Calculated properties

When Cd1 Pb5 Se3 Te3 in P3m1 is calculated with TASK, the theoretical band gap is 1.43 eV. When S2 Zr1 in R-3m ((0001)-plane biaxial strain: +0.5%) is calculated with rVV10, the lowest optical phonon at the zone centre (negative if imaginary) is 20.09 cm⁻¹. When Ba2 O4 Pt1 in Pbam is calculated with DFT (PBEsol), the theoretical smallest direct gap is 0.652 eV. We ran PET-OMat-S (machine-learned potential) on As1 B4 P3 in P-43m and found that its shear modulus (Hill average) is 140.1 GPa, its Young's modulus (Hill average) is 316.2 GPa, its highest zone-centre vibration of the computed cell is 778.4 cm⁻¹, its energy of mixing from BP and BAs in the F-43m structure is 13.96 meV/atom, its Poisson's ratio (Hill average) is 0.128 and its Vickers hardness (empirical estimate) is 21.16 GPa. We ran DFT (r2SCAN) on Ag2 S2 Se1 Si1 Te1 Zn1 in Cm and found that its density is 5.083 g/cm³, its mean distance to the nearest neighbour is 2.346 Å, its lattice constant a is 8.052 Å, its lattice constant b is 7.634 Å, its lattice constant c is 7.347 Å and its β of the conventional cell is 123.0 °. When Be1 Cd3 Te4 in P3m1 is calculated with r²SCAN+D3(BJ)-ATM (remark: without LO-TO splitting), the top optical phonon is 457 cm-1. When C15 NbCr2 (uniaxially strained by +1.6% along [001], zero transverse strain) is calculated with AM05, the density of states within about 0.2 eV of the Fermi level is 1.172 states/eV per atom, the energy relative to the unstrained cell is 3.336 meV/atom and the uniaxial stress, positive in tension is 5.136 GPa. When Cu1 S3 Sn1 Y1 in Ama2 is calculated with DFT (r2SCAN) (remark: doubtful), the mean electron mass is 0.84 m_e. We ran PET-OMat-S (machine-learned potential) on Cu4 Ge1 S6 Si1 in Cm and found that its shear modulus (Hill average) is 32.12 GPa, its Young's modulus (Hill average) is 84.24 GPa, its Poisson's ratio (Hill average) is 0.311, its longitudinal speed of sound in a polycrystal is 5.332 km/s, its transverse speed of sound in a polycrystal is 2.790 km/s and its elastic Debye temperature is 352.2 K. When O3 Sn2 in R-3 is calculated with DFT-LDA, the volume is 16.2 Å³/atom. We ran SOGGA on Ir7 Sn1 in Fm-3m and found that its density of states within about 0.2 eV of the Fermi level is 0.779 states/eV per atom. When Mo1 Ta2 V2 W1 in P4mm (keeping the Ta2V2WCr lattice) is calculated with r²SCAN+rVV10, the density of states within about 0.2 eV of the Fermi level is 0.972 states/eV per atom. We ran hybrid DFT (HSE06) on Hf1 Pt1 S2 Te4 Zr1 in Cm (remark: doubtful: it includes the strain energy of another functional's geometry) and found that its energy of mixing from HfZrPtS6 and HfZrPtTe6 in the Cm structure is 116.0 meV/atom. We ran DFT (r2SCAN) on B2 Ba2 Ca1 O6 in R-3m and found that its lowest optical phonon at the zone centre (negative if imaginary) is 40.11 cm⁻¹. We ran WC on Bi1 Li2 Rb1 in Pmmn (keeping the CsLi2Bi lattice) (remark: doubtful: the gap is so narrow that the bands may be crossed or inverted) and found that its theoretical band gap is 0.05 eV. We ran PET-MAD-S 1.6 (machine-learned potential) on Ga2SbTe4 in I4/m and found that its volume is 33.4 Å³/atom.